We ran r2SCAN+U on DyNaNiO6W(100) (space group P2_1, #4) (O-terminated, with O, O and Dy beneath, from the bulk band edges) (remark: 4f levels left out) and found that its ionization potential is 6.47 eV.